Simulation summary

RPBE ΔSCF on r2SCAN+rVV10 geometries run on clean Ru(0001), C atom (bonded to H and 2 C; one of 2 alike) of intact adsorbed aniline, surface coverage 0.99 nm⁻² (remark: its lab check passed, but had no case like this) finished: C 1s binding energy (referenced to the Fermi level, calibrated to one measured line) = 284.63 eV
rev-vdW-DF2 run on β-Si3N4(0001) with 6.0 NH2/nm² and 6.0 NH/nm², band of the antisymmetric N-H stretch of weakly hydrogen-bonded NH2 bonded to Si (2 modes per cell) at the reacting site before the step N-H* + SiMe2(NMe2)2 → N-SiMe2(NMe2)* + HNMe2, simulation cell of 1.5 nm² (remark: such values missed their lab check in r2SCAN+rVV10) finished: intensity-weighted average harmonic wavenumber = 3491 cm-1